Computed values

Compound; Case; Theory; Remark; Bond distance of the new H-Hf bond in the final state [Å]
amorphous HfO2 with 6.7 OH per 100 Å² of surface; "reaction C6H11O* + H2 → C6H12O + H* at a full inhibitor layer of 3-hexyne (bound by hexyne + H* → C6H11*; 2.5 per nm²), 1.19 nm² cell"; r²SCAN+rVV10; "one patch of a glass that a learned potential made; the reference surface relaxed to a lower form"; 1.89